DFT results

O3W [Pbcm, No. 57], (010)-oriented surface, half a layer of O termination above half a layer of O and W, from the bulk band edges by HSE06 → valence band maximum below the vacuum level 8.7 eV
rhombohedral Sb2Se3 [R-3m], neutral Se vacancy, site 6c at 0 0 0.22, Se-rich by r2SCAN+rVV10 → ΔEf 1.6 eV
Mg5STe4 [I-4m2, No. 119], neutral sulfur vacancy defect (v_S), S-rich growth conditions by r2SCAN+rVV10 → unrelaxed defect formation energy 4.86 eV, change in total magnetic moment 0.0 μB
high-temperature GeSe₂, substitutional Dy impurity at the Ge site, 4e (0.17, 0.15, 0.28) by r2SCAN+rVV10 with HSE06 band edges → zero-phonon line (ZPL) for electron capture at q = 0 1.74 eV, structural relaxation energy after a defect of charge 0 captures an electron 0.97 eV, ⟨ħω⟩ (e⁻ capture, initial q = 0) 14 meV, classical barrier for nonradiative electron capture in the 0 charge state 0.15 eV, Eem (radiative e⁻ capture, initial charge 0) 0.77 eV, free-to-bound emission linewidth at 300 K (electron capture in charge state 0) 0.54 eV
Ba2GeSe4 [P21/m, No. 11], (001)-oriented surface, Ba termination above Se, from the bulk band edges by r2SCAN+rVV10 → valence band maximum below the vacuum level 4.2 eV
Mo3S4Se4W [P3m1, No. 156], (0001)-oriented surface, S termination above W, S and Se, from the bulk band edges by r2SCAN+rVV10 → valence band maximum below the vacuum level 5.3 eV
Au2BaSe2 [I41/amd, No. 141], (001)-oriented surface, half a layer of Au termination above Se, from the bulk band edges by r2SCAN+rVV10 → valence band maximum below the vacuum level 4.7 eV
stibnite S3Sb2, substitutional fluorine impurity at the sulfur site (F_S), 4c site (0.38, 0.25, 0.56), most favorable growth conditions for this defect by r2SCAN+rVV10 with HSE06 band edges (remark: further charges may be stable) → midgap formation energy 0.35 eV
α-quartz SiO2 [P3221], S on O's site next to interstitial Cu by HSE06 → complex binding energy (energy released on pairing) for S_O^{0} + Cu_i^{+1} -> (S_O–Cu_i)^{+1} 0.51 eV
Ni8Pd [I4/mmm, No. 139], (301)-oriented surface, Ni8Pd termination above Ni8Pd by r2SCAN → surface energy 2.0 J m-2
Ca3Co2O6 [C2/c, No. 15], (11-1)-oriented surface, 2 Ca termination above 2 O, from the bulk band edges by HSE06 → valence band maximum below the vacuum level 4.2 eV
Co2FeMn [P4/mmm, No. 123], (101)-oriented surface, half a layer of Fe termination above Co by r2SCAN → electron work function 4.2 eV
BiIn3S4 [Cc], interstitial H by r2SCAN+rVV10 with HSE06 band edges → (+1/0) level relative to the valence band maximum 1.19 eV, (+1/0) level's depth below the conduction band minimum 0.01 eV
GeSc2Se4 [Fd-3m, No. 227], substitutional arsenic impurity at the germanium site (As_Ge) by r2SCAN+rVV10 with HSE06 band edges (remark: further charges may be stable) → (+1/−1) level relative to the valence band maximum 0.29 eV, (+1/−1) level's depth below the conduction band minimum 0.96 eV
Ba4Sn3O10 [I4/mmm], (105) surface, ending in half a plane of Ba2O over O, from the bulk band edges by r2SCAN → electron affinity 2.6 eV
GaAs, Pt migration by the interstitial mechanism, zinc-blende, charge 0 by RPA+ on HSE06's orbitals → energy barrier for migration in three dimensions 0.55 eV